At the r²SCAN level, Ca6Zn5Ge [Cmmm] shows an energy of formation of -0.3 eV per atom.
According to r2SCAN+U+rVV10, Sn₂TiRbCl₈ [P1̄] has an electrons per atom (filled shells, Sn 5p) of 1.3, an electrons per atom (filled shells, Cl 3p) of 5.5 and a band centre from the valence band top (filled shells, Cl 3p) of -3.14 eV.